Simulation summary

crystal, space group, method, result
CuHfSnO5, Cc, r2SCAN+rVV10, atomic volume 11.9 Å³/atom
tetragonal LuMn4C4 (100) surface, #87, r2SCAN, E_vac − E_F 3.09 eV
monoclinic Zr3Pd4As4, #6, r2SCAN+DMFT at 600 K with a fixed double counting, magnetic-ion contribution to the states at the poorer edge of the DMFT gap (0 if there is no gap or a wide band sets it) 0.00 %
monoclinic PdCrSe3, #10, r2SCAN+rVV10, E_form -0.50 eV/atom